Computed values

## Ca2Au3Bi in P6/mmm, Zr substituting for Ca (next to 12 Au and 2 Ca), 1 in 12
HSE06 results
remark: doubtful
substitution energy E_sub: 0.59 eV

## intermetallic Mg3RhGa2 in Immm, #71, (010) face, 8.8 Å thick film
HISS results
density of electronic states g(E) within roughly 0.2 eV on either side of the Fermi level: 0.340 states/eV per atom

## Ir2AuZn3 in P2/m
PBEsol results
remark: doubtful: it relaxed to a cell whose proportions differ from the given one's by over 8%
Θ_D (elastic): 310.1 K

## Zr6PdIn in I4/mmm, (100) surface, 6.6 Å film
HSE06 results
remark: doubtful: it includes the strain energy of another functional's geometry
E_surf: 1.64 J m-2

## PdAg4Sn, (100) film, about 9 Å thick (on the ordered crystal's own axes), with Au for the outermost Ag
r2SCAN results
electron work function: 4.87 eV

## titanium copper silicide (Ti3Cu4Si2) in P-62m, #189
AM05 results
remark: doubtful: it includes the strain energy of another functional's geometry
formation energy per atom: -0.48 eV/atom

## RaFAt in P4/nmm, #129
r2SCAN results
electron effective mass: 0.22 m_e

## LaRhNiSnAs in P4/nmm, #129
optB86b-vdW results
remark: doubtful: it includes the strain energy of another functional's geometry
formation energy per atom: -0.83 eV/atom

## BaCaCdPAs in Cmc2_1, #36, (110) face, 12.7 Å thick film
vdW-DF results
E_vac − E_VBM: 2.62 eV

## Co4N in Pm-3m, Cl substituting for N, 1 in 8
PBEsol results
cell parameter a: 3.691 Å
relative change in mean atomic volume: 1.711 %

## Ba3SiO5 in I4/mcm, #140, sodium on the barium site (Na_Ba) (10-fold site), substituted fraction x = 1/12
HSE06 results
remark: doubtful: it includes the strain energy of another functional's geometry
substitution energy E_sub: 4.73 eV

## Ba2PtCu in R3m
HISS results
remark: doubtful
mean Fermi velocity ⟨v_F⟩: 4.292 10⁵ m/s

## PdAu3Cu2In3 in P-62m, neutral Cu interstitial, 27-atom cell
PBEsol results
density of electronic states g(E) within roughly 0.4 eV on either side of the Fermi level: 0.306 states/eV per atom

## intermetallic La2PdIn2 in C2/m, #12, (001) face, 11.3 Å thick film
HSE06 results
remark: doubtful: it includes the strain energy of another functional's geometry
E_surf: 0.80 J m-2

## antiperovskite Sr3SnO, arsenic on the tin site (As_Sn), substituted fraction x = 1/7
PET-OMat-S (machine-learned potential) results
substitution energy E_sub: -0.16 eV

## intermetallic Mg3ZrPd4 in P4/mmm, #123, neutral vacant magnesium site (Va_Mg) (14-fold site), 32 atoms per supercell, pure elements as reference
PBEsol results
ΔE_f: 2.28 eV

## WRh3 in Pmmn, (001) surface, 9.5 Å film
HSE06 results
density of electronic states g(E) within roughly 0.2 eV on either side of the Fermi level: 0.654 states/eV per atom

## ordered Mg0.5Cd0.5S0.5Se0.5 in Cm, #8, neutral vacant magnesium site (Va_Mg) (next to 1 S and 3 Se), 36 atoms per supercell
PBEsol+SOC results
remark: doubtful: the moment doesn't fit the electron count, so bands are partly filled on this k-mesh
total spin magnetic moment of the cell: 1.722 Bohr magnetons
maximum atom-resolved spin moment: 0.213 Bohr magnetons
magnitude of the largest atomic orbital magnetic moment: 0.026 Bohr magnetons

## Nb4SnC2S in P-6m2, #187, (11-20) face, 8.1 Å thick film
HISS results
density of electronic states g(E) within roughly 0.2 eV on either side of the Fermi level: 0.430 states/eV per atom

## Ti4In2C in I41/amd, (001) surface, 12.7 Å film
LDA results
remark: doubtful: it includes the strain energy of another functional's geometry
E_surf: 1.37 J m-2

## intermetallic Mg15Rh3CuHg2 in C2/m, #12
PBEsol results
ρ: 4.606 g/cm3
average nearest-neighbor distance ⟨d_NN⟩: 2.745 Å
cell parameter a: 14.76 Å
unit-cell parameter b: 6.410 Å
c-axis lattice parameter: 9.240 Å
interaxial angle β in the conventional cell: 110.2 °

## iridium nickel boride (Ir3NiB3) in R-3, #148, selenium on the boron site (Se_B), 16.7% Se doping
r2SCAN results
mean dopant–neighbour distance over the 8 closest atoms: 2.715 Å
relative change in mean atomic volume: 10.51 %

## CaTi2O4 in Cmcm, Sn substituting for Ti, 1 in 12
PBEsol results
density of electronic states g(E) within roughly 0.4 eV on either side of the Fermi level: 0.408 states/eV per atom

## CuC4NH3I in P-1, #2, silver on the copper site (Ag_Cu), substituted fraction x = 1/4
HSE06+D3(BJ) results
remark: doubtful: it includes the strain energy of another functional's geometry
substitution energy E_sub: 0.19 eV

## BaSnPbTe3 in C2/m
PBEsol results
directional harmonic mean hole mass ⟨1/m_h*⟩⁻¹: 0.251 m_e
BaPb2Te3–BaSn2Te3 mixing energy (P-3m1 endmembers as reference): 0.941 meV per atom

## intermetallic La5Ru3Ga2 in I2_13, #199, neutral ruthenium-on-lanthanum antisite defect (Ru_La) (4-fold site), 40 atoms per supercell
r2SCAN+SOC results
theoretical HOMO-LUMO gap: 0.000 eV

## intermetallic Fe2Pt2Ni5 in C2/m, #12, (100) face, 12.0 Å thick film
r2SCAN results
average nearest-neighbor distance ⟨d_NN⟩: 2.459 Å
vertical distance between the film's topmost and bottommost nuclei: 10.40 Å
minimum distance between any two atoms: 2.415 Å

## ordered W0.5Mo0.5SeTe in Cm, #8, isolated sheet, 1 ML
HSE06+D3 results
cleaving energy: 0.33 J m-2

## yttrium zirconium nitride (Y2Zr2N3) in P-1, #2
LDA results
density of electronic states g(E) within roughly 0.4 eV on either side of the Fermi level: 0.393 states/eV per atom

## ordered Cd0.75Hg0.25Se in Pm, #6, phosphorus on the selenium site (P_Se) (site 3 of 4), 25% P doping
r2SCAN results
theoretical widest band gap in the vicinity of the Fermi level: 0.625 eV
theoretical HOMO-LUMO gap: 0.000 eV

## intermetallic CeHg3 in P6_3/mmc, #194, (0001) face, 7.4 Å thick film
MACE-MPA-0 (machine-learned potential) results
E_surf: 0.60 J m-2

## Cs3K2AuAs2, (11-20) film, about 9 Å thick (on the ordered crystal's own axes), with Cu for the outermost Au
HSE06 results
remark: doubtful: this k-mesh is coarse for a metal
E_vac − E_VBM: 2.35 eV